Formula	Space group	Method	Remark	E_f [eV/atom]
Ga3CaGe	#8	DFT (LDA)	doubtful: it includes the strain energy of another functional's geometry	-0.4
InGaBAlSb4	#6	LAK	doubtful: it includes the strain energy of another functional's geometry	0.0
ordered Mg0.8Zn0.2S0.8Te0.2	#82	vdW-DF-cx	doubtful: it includes the strain energy of another functional's geometry	-1.2
YScO4	#8	vdW-DF-cx	doubtful: it includes the strain energy of another functional's geometry	-3.2